{"compound": "NH2/H-terminated Si(100)-(2×1) (one of each per dimer, all NH2 on the same side of the dimer row)", "system": "band of the symmetric N-H stretch of NH2 bonded to Si (3 modes per cell) at the reacting site before the step N-H* + SiMe3(NMe2) → N-SiMe3* + HNMe2, 1.2 nm² cell", "method": "r²SCAN+rVV10", "harmonic freq. (intensity-weighted avg.) [cm⁻¹]": 3479, "anharmonic wavenumber estimated from a Morse potential [cm⁻¹]": 3320, "harmonic frequency with H replaced by D [cm⁻¹]": 2515}
{"compound": "α-cristobalite SiO2(101) surface with 4.9 single silanol groups per nm²", "system": "band of the Si-O stretch of O bonded to Ru and Si (one mode per cell) at the reacting site after the step O-H* + Ru(EtCp)(dmpd) → O-Ru(EtCp)* + Hdmpd (dmpd = 2,4-dimethylpentadienyl), 1.6 nm² cell", "method": "rev-vdW-DF2", "remark": "such values missed their lab check in r2SCAN+rVV10; the product may have lower forms", "harmonic wavenumber [cm⁻¹]": 981}